Simulation summary

Within r2SCAN+rVV10, C11b niobium disilicide is found to have a width of the hyperbolic range of photon energy of 0.00 eV, a chroma C* of 2, a lightness L* of 75, a redness a* of 1, a yellowness b* of 1 and a least plasma energy over polarisations of 4.80 eV. tin antimonide (F-43m, No. 216) was studied in r2SCAN+rVV10, where its width of the hyperbolic range of photon energy equals 0.00 eV, its chroma C* equals 10, its lightness L* equals 69, its redness a* equals -2, its yellowness b* equals -10 and its least plasma energy over polarisations equals 4.23 eV. niobium triselenide (P21/m, No. 11) was studied in r2SCAN+rVV10, where its width of the hyperbolic range of photon energy equals 0.76 eV, its chroma C* equals 9, its lightness L* equals 65, its redness a* equals 9, its yellowness b* equals -1 and its least plasma energy over polarisations equals 1.57 eV. Within r2SCAN meta-GGA, ordered Ba0.25Sr0.75 (Pm-3m, No. 221) (wavelength: 633, thickness: 10) is found to have a width of the hyperbolic range of photon energy of 0.00 eV. Within r2SCAN meta-GGA, L21 YPd2In is found to have a width of the hyperbolic range of photon energy of 0.00 eV, a chroma C* of 37, a lightness L* of 75, a redness a* of 9, a yellowness b* of 36 and a least plasma energy over polarisations of 5.91 eV. Within r2SCAN meta-GGA, LiAu2Zn (Fm-3m, No. 225) is found to have a width of the hyperbolic range of photon energy of 0.00 eV, a chroma C* of 5, a lightness L* of 91, a redness a* of 3, a yellowness b* of 4 and a least plasma energy over polarisations of 8.78 eV. NiCuAl2 (P4/mmm, No. 123) was studied in r2SCAN meta-GGA, where its width of the hyperbolic range of photon energy equals 0.00 eV, its chroma C* equals 1, its lightness L* equals 80, its redness a* equals -1, its yellowness b* equals 0.00 and its least plasma energy over polarisations equals 6.87 eV. HfSb (Cmcm, No. 63) was studied in r2SCAN meta-GGA, where its width of the hyperbolic range of photon energy equals 0.00 eV, its chroma C* equals 2, its lightness L* equals 75, its redness a* equals 1, its yellowness b* equals 2 and its least plasma energy over polarisations equals 2.20 eV. Within r2SCAN meta-GGA, ScIrSn4 (I4/mcm, No. 140) is found to have a width of the hyperbolic range of photon energy of 0.00 eV, a chroma C* of 2, a lightness L* of 78, a redness a* of 1, a yellowness b* of 1 and a least plasma energy over polarisations of 3.51 eV. Within r2SCAN meta-GGA, full-Heusler ScNi2In is found to have a width of the hyperbolic range of photon energy of 0.00 eV, a chroma C* of 13, a lightness L* of 76, a redness a* of 0.00, a yellowness b* of 13 and a least plasma energy over polarisations of 5.35 eV. B2 YAl was studied in r2SCAN meta-GGA, where its width of the hyperbolic range of photon energy equals 0.00 eV, its chroma C* equals 3, its lightness L* equals 83, its redness a* equals -1, its yellowness b* equals 3 and its least plasma energy over polarisations equals 3.77 eV. Within r2SCAN meta-GGA, MoAlB MAB phase (Cmcm) is found to have a width of the hyperbolic range of photon energy of 0.04 eV, a chroma C* of 5, a lightness L* of 73, a redness a* of -1, a yellowness b* of -5 and a least plasma energy over polarisations of 1.78 eV. Within r2SCAN+rVV10, Tl3TaSe2 (P-6m2, No. 187) is found to have a width of the hyperbolic range of photon energy of 0.00 eV, a chroma C* of 1, a lightness L* of 79, a redness a* of 1, a yellowness b* of 1 and a least plasma energy over polarisations of 2.77 eV. ZrTc2 (P63/mmc) was studied in r2SCAN meta-GGA, where its width of the hyperbolic range of photon energy equals 0.00 eV, its chroma C* equals 3, its lightness L* equals 83, its redness a* equals 3, its yellowness b* equals 2 and its least plasma energy over polarisations equals 3.77 eV. YNi2Zn (Fm-3m) was studied in r2SCAN meta-GGA, where its width of the hyperbolic range of photon energy equals 0.00 eV, its chroma C* equals 3, its lightness L* equals 81, its redness a* equals -2, its yellowness b* equals -2 and its least plasma energy over polarisations equals 6.05 eV. Within r2SCAN meta-GGA, palladium monotelluride (R3m, No. 160) is found to have a width of the hyperbolic range of photon energy of 0.00 eV, a chroma C* of 3, a lightness L* of 82, a redness a* of -2, a yellowness b* of 2 and a least plasma energy over polarisations of 2.59 eV. MgRuGe (P4/nmm) was studied in r2SCAN meta-GGA, where its width of the hyperbolic range of photon energy equals 0.15 eV, its chroma C* equals 10, its lightness L* equals 77, its redness a* equals 1, its yellowness b* equals 10 and its least plasma energy over polarisations equals 1.21 eV. Pd2Sb (P63/mmc, No. 194) was studied in r2SCAN meta-GGA, where its width of the hyperbolic range of photon energy equals 0.00 eV, its chroma C* equals 7, its lightness L* equals 78, its redness a* equals -1, its yellowness b* equals 7 and its least plasma energy over polarisations equals 5.13 eV. Li2Sr5O5 (R3m) was studied in r2SCAN meta-GGA, where its width of the hyperbolic range of photon energy equals 0.33 eV, its chroma C* equals 17, its lightness L* equals 36, its redness a* equals -16, its yellowness b* equals 6 and its share of sunlight that a flat surface absorbs equals 82 %. Within r2SCAN meta-GGA, Lu2Ni12P7 (P-6) is found to have a width of the hyperbolic range of photon energy of 0.00 eV, a chroma C* of 6, a lightness L* of 73, a redness a* of 1, a yellowness b* of 6 and a least plasma energy over polarisations of 1.20 eV. MgPdAs (I4/mmm) was studied in r2SCAN meta-GGA, where its width of the hyperbolic range of photon energy equals 0.00 eV, its chroma C* equals 10, its lightness L* equals 69, its redness a* equals 10, its yellowness b* equals -3 and its least plasma energy over polarisations equals 3.09 eV. Ca4Ga3Si5 (Pmm2) was studied in r2SCAN meta-GGA, where its width of the hyperbolic range of photon energy equals 0.00 eV, its chroma C* equals 15, its lightness L* equals 63, its redness a* equals -2, its yellowness b* equals -15 and its least plasma energy over polarisations equals 3.00 eV. platinum dibismuthide (P31m, No. 157) was studied in r2SCAN+rVV10, where its width of the hyperbolic range of photon energy equals 0.00 eV, its chroma C* equals 1, its lightness L* equals 83, its redness a* equals -1, its yellowness b* equals 1 and its least plasma energy over polarisations equals 3.05 eV. Within r2SCAN meta-GGA, PdSnTe (F-43m, No. 216) is found to have a width of the hyperbolic range of photon energy of 0.00 eV, a chroma C* of 5, a lightness L* of 80, a redness a* of 1, a yellowness b* of -5 and a share of sunlight that a flat surface absorbs of 40 %.